formula  case  functional  remark  quadrupole coupling C_Q of ²H [MHz]  field-gradient asymmetry η
amorphous In-Zn oxide (In:Zn = 2:1)  H atom (of a hydroxyl; nearest O at 0.987 and 1.71 Å; its O has Zn at 1.99 Å (which has 4 O), In at 2.15 Å (5 O), Zn at 2.32 Å (5 O)) at interstitial H (charge +1; as a hydroxyl; nearest metals Zn at 2.3 Å, Zn at 2.4 Å, In at 2.7 Å, Zn at 2.9 Å and In at 2.9 Å)  LAK on r2SCAN geometries  such values missed their lab check, which had only other elements; a learned potential made the glass  0.224  0.04